r2SCAN meta-GGA run on F solute at the Σ9(114)[1-10] STGB in fcc Ir, solute at the Ir site with the most free volume, 1 atom per 1.25 nm² (remark: this method missed its lab check) finished: segregation energy from a substitutional site in bulk Ir (negative if bound) = -1.67 eV